Computed values

GGA-PBE gives monoclinic WGeSi in Cm, no. 8 (-0.8% uniaxial strain along [001]) a density of states within about 0.4 eV of the Fermi level of 0.193 states/eV per atom.

MEAM (force field) gives orthorhombic MnFe3Ni3Co in Pmm2, no. 25 (at 3 GPa) a volume of 11.3 Å³ per atom.